First-principles data

1. CaO2 (space group Pna21), -3% biaxial strain in the (001) plane: PBEsol strain energy Es 11.75 meV atom⁻¹, mean in-plane normal stress in the tension-positive convention -5.206 GPa
2. Li3NbO4 (space group I4/mmm), +1.5% biaxial strain in the (110) plane: TM strain energy Es 2.615 meV atom⁻¹, mean in-plane normal stress in the tension-positive convention 3.761 GPa
3. Nb₂MoCo (space group P4/mmm), ε_[001] = +2.4%, uniaxial: SevenNet-l3i5 (machine-learned potential) strain energy Es 1.903 meV atom⁻¹, σ_uniaxial (tensile > 0) 1.528 GPa
4. LaCuO₂ (space group P6₃/mmc), (0001) in-plane biaxial strain of +1%, no out-of-plane cell relaxation: PBEsol strain energy Es 2.014 meV atom⁻¹, mean in-plane normal stress in the tension-positive convention 2.271 GPa
5. rhombohedral LaGaO₃, ε_[11̄00] = +3.6%, uniaxial: PBEsol strain energy Es 10.11 meV atom⁻¹, σ_uniaxial (tensile > 0) 7.584 GPa
6. Ga₄BAs₅ (space group I4̄m2), +2% [100] uniaxial strain, lateral dimensions fixed: r2SCAN strain energy Es 3.958 meV atom⁻¹, σ_uniaxial (tensile > 0) 2.983 GPa
7. MgAlIn₂ (space group I4̄m2), (001) in-plane biaxial strain of +1.5%: PBEsol (remark: doubtful) strain energy Es 2.071 meV atom⁻¹
8. Mg₄RhCu (space group I422), [110]–[001] shear strain: +2.25%: PET-OMat-S (machine-learned potential) strain energy Es 0.855 meV atom⁻¹, shear stress component 0.663 GPa
9. B2AsSb (space group R3m), -3% uniaxial strain along [1-100]: PET-MAD-S 1.6 (machine-learned potential) strain energy Es 11.29 meV atom⁻¹, σ_uniaxial (tensile > 0) -7.478 GPa
10. HfO2 (space group P42/nmc), -3.6% biaxial strain in the (001) plane, other dimensions held: r2SCAN strain energy Es 64.76 meV atom⁻¹, mean in-plane normal stress in the tension-positive convention -27.86 GPa
11. chalcopyrite CuInSe₂ (space group I4̄2d), ε_[110] = +1.6%, uniaxial: r2SCAN strain energy Es 1.238 meV atom⁻¹, σ_uniaxial (tensile > 0) 1.011 GPa
12. rock-salt CaO (space group Fm-3m), +3% uniaxial strain along [110]: r2SCAN strain energy Es 7.046 meV atom⁻¹, σ_uniaxial (tensile > 0) 5.539 GPa
13. Cd₂HgS₂Te (space group Imm2), (010) in-plane biaxial strain of +3%: PBEsol strain energy Es 12.55 meV atom⁻¹, mean in-plane normal stress in the tension-positive convention 2.414 GPa
14. Mg₅ZnO₆ (space group P3̄m1), (0001) in-plane biaxial strain of +1.5%: PET-OMat-S (machine-learned potential) strain energy Es 4.789 meV atom⁻¹, mean in-plane normal stress in the tension-positive convention 5.130 GPa
15. HgZnSSe (space group P3m1), (0001) in-plane biaxial strain of +1%: AM05 strain energy Es 1.308 meV atom⁻¹, mean in-plane normal stress in the tension-positive convention 0.901 GPa
16. Hf₂SnSe₆ (space group P3̄m1), (0001) in-plane biaxial strain of +0.5%: r2SCAN+D3(BJ) strain energy Es 0.575 meV atom⁻¹, mean in-plane normal stress in the tension-positive convention 0.709 GPa
17. Zn₅S₂SeTe₂ (space group R3m), ε_[11̄00] = +1.5%, uniaxial: MACE-MPA-0+D3(BJ) (machine-learned potential) strain energy Es 0.959 meV atom⁻¹, σ_uniaxial (tensile > 0) 0.876 GPa
18. Cs₂Ac₂SeS₃ (space group Pm), ε_[100] = -0.8%, uniaxial: r2SCAN strain energy Es 0.376 meV atom⁻¹, σ_uniaxial (tensile > 0) -0.414 GPa
19. InGa₂BSb₃P (space group Cm), (010) in-plane biaxial strain of +2%, no out-of-plane cell relaxation: PBEsol strain energy Es 8.623 meV atom⁻¹, mean in-plane normal stress in the tension-positive convention 2.614 GPa
20. BeHgZn2S4 (space group R3m), +1.5% uniaxial strain along [1-100], other dimensions held: PET-OMAD-S+D3(BJ) (machine-learned potential) strain energy Es 1.449 meV atom⁻¹, σ_uniaxial (tensile > 0) 1.625 GPa
21. alpha-quartz GeO₂, [11̄00]–[112̄0] shear strain: +4.5%: r2SCAN strain energy Es 1.672 meV atom⁻¹, shear stress component 0.880 GPa
22. CdPbF₆ (space group R3̄), (0001) in-plane biaxial strain of +3%: LDA strain energy Es 2.551 meV atom⁻¹, mean in-plane normal stress in the tension-positive convention 0.874 GPa
23. TiSi2-type RuAl₂, ε_[010] = +1.5%, uniaxial: PBEsol strain energy Es 2.764 meV atom⁻¹, σ_uniaxial (tensile > 0) 4.340 GPa
24. Sr2ZrTiO6 (space group C2/m), -0.8% biaxial strain in the (001) plane: r2SCAN strain energy Es 1.622 meV atom⁻¹, mean in-plane normal stress in the tension-positive convention -2.540 GPa
25. Al₅As₂P₃ (space group R3m), (0001) in-plane biaxial strain of -1.5%: r2SCAN strain energy Es 5.875 meV atom⁻¹, mean in-plane normal stress in the tension-positive convention -2.984 GPa
26. PbCdSn₂Te₄ (space group P2/m), ε_[001] = -2.4%, uniaxial: BEEF-vdW strain energy Es 2.577 meV atom⁻¹, σ_uniaxial (tensile > 0) -0.966 GPa
27. WSTe (space group R3m), (0001) in-plane biaxial strain of +2%: rev-vdW-DF2 strain energy Es 11.13 meV atom⁻¹, mean in-plane normal stress in the tension-positive convention 3.901 GPa
28. Hf₂GaC (space group R3̄m), ε_[112̄0] = +0.75%, uniaxial: SevenNet-l3i5 (machine-learned potential) strain energy Es 0.433 meV atom⁻¹, σ_uniaxial (tensile > 0) 1.125 GPa
29. CdHfN2 (space group R-3m), +1.6% biaxial strain in the (0001) plane, other dimensions held: r2SCAN strain energy Es 10.21 meV atom⁻¹, mean in-plane normal stress in the tension-positive convention 7.789 GPa
30. Sc₂S₂Te (space group Immm), (100) in-plane biaxial strain of +4.5%, no out-of-plane cell relaxation: r2SCAN strain energy Es 38.64 meV atom⁻¹, mean in-plane normal stress in the tension-positive convention 4.957 GPa
31. Ca3SeC3 (space group P-6m2), +2% biaxial strain in the (0001) plane: r2SCAN strain energy Es 7.624 meV atom⁻¹, mean in-plane normal stress in the tension-positive convention 3.183 GPa
32. RbCa₂Cl₅ (space group Immm), [010]–[100] shear strain: +3.6%: PET-OMAD-S (machine-learned potential) strain energy Es 0.840 meV atom⁻¹, shear stress component 0.284 GPa